Computed values

Formula & Case & Theory & Remark & Result \\
\hline
H-terminated Si(100)-(2×1) (one H per dimer atom) & etch step (*Si)2(*SiH)Si• + CHF3(g) → (*Si)2(*SiH)SiF + CHF2(g) (the dangling bond taking F from CHF3), 1.18 nm² cell & HSE06-D3(BJ)//r²SCAN+rVV10 & its k-points omit Γ, so the gap may be too wide & calculated gap between the highest occupied and lowest unoccupied levels of the thin slab before reaction, including surface states 1.47 eV; energy of the highest occupied state of the initial slab, referenced to vacuum -5.29 eV; LUMO level of the slab before the etch step (E_vac = 0) -3.82 eV; calculated electronic gap of the thin slab model at the TS geometry, counting surface states 0.87 eV; calculated electronic band gap of the thin slab model at the end of the step, including surface states, with any evolved gas removed 2.09 eV; highest occupied energy level of the slab relative to vacuum after the reaction step and removal of any gaseous product -5.70 eV \\
(101) surface of α-cristobalite SiO2 with 4.9 Q³ silanols per nm² & reaction Zn-O-H* + SiH3(NiPr2) → Zn-O-SiH3* + HNiPr2 (next cycle's ligand exchange; following O-H* + ZnMe2 → O-ZnMe* + CH4 and then O-ZnMe* + H2O → O-Zn(OH)* + CH4; the grafted Zn is bonded to one O and one OH of the surface), 1.63 nm² cell & HSE06-D3(BJ)//r²SCAN+rVV10 & the reference surface relaxed to a lower form & calculated gap between the highest occupied and lowest unoccupied levels of the unreacted thin slab (surface states included) 6.74 eV; energy of the slab's highest occupied state with respect to vacuum prior to reaction -8.24 eV; vacuum-aligned lowest empty level of the slab before the surface reaction -1.49 eV; calculated gap between the highest occupied and lowest unoccupied levels of the reacted thin slab (surface states included, any gaseous product removed) 6.82 eV; highest occupied level of the slab relative to the vacuum level after the reaction and removal of any gaseous product -8.26 eV; slab LUMO energy relative to vacuum after the reaction step (any gaseous product removed) -1.44 eV \\